| compound | functional | remark | reaction energy (each species adsorbed separately) [eV] |
|---|---|---|---|
| dissociation of adsorbed RuCl(CO) into adsorbed Ru(CO) and Cl on Ru(0001) | RPBE//rev-vdW-DF2 | this method puts whole depositions too far uphill | 0.20 |